DFT results

| Formula | Case | Method | Remark | Frequency below which phonons carry 50% of the heat [THz] | Phonon MFP Λ at κ_cum/κ_L = 50% [nm] |
|---|---|---|---|---|---|
| zincblende SiC | tin substituting for silicon (Sn(Si)), uncharged defects at 1E20/cm3, 300 K, relaxation-time approx. | PBEsol (partly with r2SCAN force constants) + T-matrix and Boltzmann transport | the same calculation in r2SCAN missed its lab check; may not be converged in the phonon mesh; from a small supercell, whose images affect the defect strongly | 3.0 | 350 |